Calculated properties

When BI2_ads on copper (111) is calculated with RPBE//rev-vdW-DF2 (remark: the same calculation in rev-vdW-DF2 missed its lab check; some starts fell apart, so it may be short-lived), the formation energy (gas-phase references: HI, BH3, H2) is -1.14 eV.
When a Ti atom (bonded to 4 I) of gaseous titanium tetraiodide (TiI4) (isolated, in vacuum) is calculated with RPBE ΔSCF on r2SCAN+rVV10 geometries (remark: less sure for a transition metal in a compound), the XPS chemical shift of Ti 2p3/2 vs. Ti bonded to 4 Cl in TiCl4(g) is -1.82 eV.
We ran r2SCAN+rVV10 on polar orthorhombic (Pca21) Hf0.5Zr0.5O2 with Al on 6.25% of the cation sites and compensating vacancies on 1.56% of the O sites ((001) growth plane, +2% biaxial strain, disorder represented by a single quasi-random Hf15Zr15Al2O63 supercell) and found that its density (ρ) is 7.755 g/cm^3 and its effective frequency of the polar phonons is 270 cm⁻¹.
We ran rev-vdW-DF2 on Ru(acac)3 adsorbed on Al-terminated RuAl(100) precovered with 1.2 acac per nm² (1.61 nm² cell, acac: acetylacetonate) (remark: this method missed its lab check on clean surfaces) and found that its adsorption energy E_ads (negative = bound) is -3.78 eV and its adsorption energy relative to that on the clean surface (positive = destabilized) is -0.29 eV.
We ran detailed balance with unit sticking on rev-vdW-DF2 on Cl atom adsorbed on PtSi(011), Si-terminated, in the setting with b < a < c (remark: this method missed its lab check on binding energies) and found that its log10 of the desorption rate constant in s⁻¹ at 200 °C is -26.0, its log10 of the desorption rate constant in s⁻¹ at 300 °C is -19.0 and its log10 of the desorption rate constant in s⁻¹ at 400 °C is -14.1.
When the aqueous equilibrium [OsO4] + H2O ⇌ [OsO4(OH)]⁻ + H⁺ is calculated with r2SCAN-D4/SMD//B3LYP-D4 with 12 explicit outer waters (remark: the same calculation in ωB97M-V/SMD missed its lab check; the method's mean absolute error on like measurements is 2.6 log units; a relaxation didn't converge), the negative base-10 logarithm of the acid dissociation constant at 25 °C is 9.6.
We ran DFT (r2SCAN) on substitutional P on Ru sites at the RuAl(110)/TaN(0001) interface (WC-type TaN, Ta-terminated) (substituting for Ru 1.5 Å from the interface plane, one solute atom per 1.51 nm², matched at 6:10 surface cells, rotated by 24.7°, TaN strained by 1.6% and -0.5%) (remark: not checked against measurements; an idealized interface, with no sites tried inside the TaN; the solute has traded sites with a host atom; the solute relaxes over 1 Å off that site) and found that its bulk-to-segregation-site energy difference for the solute, substitutional in bulk RuAl as reference (negative = exothermic segregation) is -1.34 eV.
When a tungsten-for-hafnium substitution (W(Hf)) in m-HfO2 (direction-averaged, q = +2, n_def = 1e20 cm⁻³, carrier-phonon scattering not included) is calculated with PBEsol (partly with r2SCAN force constants) + T-matrix and Boltzmann transport (remark: the same calculation in r2SCAN missed its lab check on dopants that give free carriers; the defect's scattering is probably a little low; the change in the bonds probably reaches beyond the atoms calculated; the host's anharmonic force constants fit less well than usual), the κL reduction at 300 K is 7.5 % and the additional thermal resistivity at 300 K is 6.2 m K/kW.
When a free-standing (10-10) film of 12 cation layers cut from α (corundum, R-3c) Al2O3 (indexed on a 4.8 × 4.8 × 13.0 Å cell, with 9 H2O taken up on each face per 62 Å² cell) is calculated with r2SCAN+rVV10 (remark: not checked against measurements), the separation of cation layers 1 and 2 (layer 1 outermost, mean of the two faces) is 1.409 Å, the separation of cation layers 2 and 3 (layer 1 outermost, mean of the two faces) is 1.352 Å, the separation of cation layers 3 and 4 (layer 1 outermost, mean of the two faces) is 1.383 Å, the separation of cation layers 4 and 5 (layer 1 outermost, mean of the two faces) is 1.365 Å, the separation of cation layers 5 and 6 (layer 1 outermost, mean of the two faces) is 1.375 Å and the separation of cation layers 6 and 7 (layer 1 outermost, mean of the two faces) is 1.369 Å.
When the gas-phase reaction InMe2(NEt2) → InMe(NEt2) + Me is calculated with ωB97M(2)//PBE0-D3(BJ) (remark: not checked against measurements), the bond dissociation energy at 298 K (as an enthalpy) is 270.5 kJ/mol.
When [Ru(C3H4N2)(H2O)5]³⁺(aq) (octahedral, doublet, ligand bound by 1 ring N, protonated at ring N; ligand, in any protonation state: pyrazole) is calculated with ωB97M-V/SMD//B3LYP-D4 with no outer waters, the highest occupied molecular orbital (HOMO) energy is -10.057 eV, the lowest unoccupied MO energy (orbital may be spatially diffuse) is -1.973 eV, the implicit solvation energy is -1834.4 kJ/mol and the molecular dipole moment referenced to the center of mass is 9.95 D.
We ran HSE06 on r2SCAN geometries on an H atom (neighbours Ga at 1.60 Å (which has 3 O), In at 2.39 Å (5 O); nearest O at 2.83 and 2.85 Å) at an O vacancy holding two H (charge +2; as one H on metal and a hydroxyl; the missing O was bonded to 1 In, 1 Ga and 1 Zn; nearest metals Ga at 1.8 Å, In at 2.4 Å, Zn at 2.5 Å, Zn at 3.0 Å and Ga at 3.6 Å) in am-InGaZnO4 (remark: such values missed their lab check, which had only other elements; a learned potential made the glass) and found that its electric quadrupole coupling constant C_Q of the ²H nucleus is 0.067 MHz and its asymmetry parameter of the nuclear quadrupole interaction is 0.13.